Q: What does DFT-PBEsol give for WMo (space group P2/m) (+1% biaxial strain in the (001) plane)?
A: The longest center-to-vertex distance in the Mo coordination polyhedron is 2.751 Å and the strain along the (001) plane normal is -0.841 %.

Task: estimate the DFT-r2SCAN result for TaVMoO₈ (space group Cm) (-1.5% biaxial strain in the (100) plane).
Answer: longest center-to-vertex distance in the Mo coordination polyhedron 2.170 Å and strain along the (100) plane normal 1.118 %

Task: estimate the DFT-PBEsol result for NbWMo₂Ge₈ (space group Pmmm).
Answer: longest center-to-vertex distance in the Mo coordination polyhedron 2.772 Å

Task: estimate the DFT-r2SCAN result for MoZrS₄ (space group Cmmm) (at 2 GPa).
Answer: longest center-to-vertex distance in the Mo coordination polyhedron 2.430 Å and ΔV/V0 -1.946 %

Q: What does DFT-PBEsol give for Ti₃MoCN₃ (space group Amm2) (-1% biaxial strain in the (001) plane)?
A: The longest center-to-vertex distance in the Mo coordination polyhedron is 2.261 Å and the strain along the (001) plane normal is 0.513 %.

Task: estimate the DFT-r2SCAN result for TaNbMo4P6 (space group Cm) (-1.5% biaxial strain in the (100) plane).
Answer: longest center-to-vertex distance in the Mo coordination polyhedron 2.470 Å and strain along the (100) plane normal 1.362 %

Q: What does DFT-PBEsol give for TiMo₆ (space group Fmmm)?
A: The longest center-to-vertex distance in the Mo coordination polyhedron is 2.724 Å.

Q: What does DFT-PBEsol give for HfMo₂N₃ (space group C2/m) (+0.8% biaxial strain in the (010) plane)?
A: The longest center-to-vertex distance in the Mo coordination polyhedron is 2.241 Å and the strain along the (010) plane normal is -0.602 %.

Q: What does DFT (LDA) give for TaMo₅ (space group P2/m) (-1.5% uniaxial strain along [010])?
A: The longest center-to-vertex distance in the Mo coordination polyhedron is 3.197 Å and the strain averaged over the two transverse directions is 0.503 %.

Task: estimate the DFT-PBEsol result for MoWO₆ (space group Amm2).
Answer: longest center-to-vertex distance in the Mo coordination polyhedron 1.885 Å

Q: What does DFT-PBE give for W2MoO9 (space group Cmmm) (+1.5% biaxial strain in the (001) plane)?
A: The longest center-to-vertex distance in the Mo coordination polyhedron is 1.936 Å and the strain along the (001) plane normal is -0.175 %.

Task: estimate the DFT-PBEsol result for ZrMoO4 (space group P21) (+4.5% uniaxial strain along [001]).
Answer: longest center-to-vertex distance in the Mo coordination polyhedron 2.167 Å and strain averaged over the two transverse directions -1.559 %

Q: What does r²SCAN+D3(BJ) give for WMo₃S₈ (space group Imm2) (-2% uniaxial strain along [001])?
A: The longest center-to-vertex distance in the Mo coordination polyhedron is 2.403 Å and the strain averaged over the two transverse directions is 0.390 %.

Q: What does PBE+D3(BJ) give for MoSeTe (space group P21/m) (+0.8% biaxial strain in the (001) plane)?
A: The longest center-to-vertex distance in the Mo coordination polyhedron is 2.833 Å and the strain along the (001) plane normal is -1.206 %.

Q: What does DFT-PBEsol give for MoCrBi4 (space group C2) (+2% uniaxial strain along [001])?
A: The longest center-to-vertex distance in the Mo coordination polyhedron is 2.831 Å and the strain averaged over the two transverse directions is -0.581 %.

Q: What does DFT-r2SCAN give for Ti3MoSi2C6 (space group C2) (-1% biaxial strain in the (001) plane)?
A: The longest center-to-vertex distance in the Mo coordination polyhedron is 2.005 Å and the strain along the (001) plane normal is 1.172 %.